Computed values

We ran r²SCAN+rVV10 on a (021)-oriented surface of Hg8In (C2/m) (remark: perhaps lowered by a distortion) and found that its surface energy is 0.5 J/m². We ran r²SCAN on the (111) surface of CoNi3Si8 (Pm-3m) (no spin) and found that its surface energy is 1.3 J/m². When a (31-42)-oriented surface of Mg13Ir3 (R-3c) is calculated with r²SCAN, the surface energy is 1.1 J/m². We ran r²SCAN on the (11-23) surface of ScHf3Co8 (R3m) and found that its surface energy is 2.5 J/m². We ran r²SCAN on a (112)-oriented surface of CrCoSi (Pnma) and found that its surface energy is 2.4 J/m². We ran r²SCAN on a (301)-oriented surface of Cu8Al (I4/mmm) and found that its surface energy is 1.5 J/m². When the (31-1) surface of AgMg2InSe4 (Cm) is calculated with r²SCAN, the surface energy is 0.5 J/m². When a (01-15)-oriented surface of silver hexachlororhenate (Ag2ReCl6) (R-3) is calculated with r²SCAN+rVV10, the surface energy is 0.3 J/m². We ran r²SCAN+rVV10 on a (011)-oriented surface of Cu3GaTe4 (Pmn2_1) and found that its surface energy is 0.5 J/m². We ran r²SCAN on a (11-20)-oriented surface of BaPd4Ga6 (P-6m2) and found that its surface energy is 0.9 J/m². When the (331) surface of Li2CuSn (F-43m) is calculated with r²SCAN, the surface energy is 0.8 J/m². We ran r²SCAN+D4 on the (110) surface of SiTe (Pnma) and found that its surface energy is 0.2 J/m².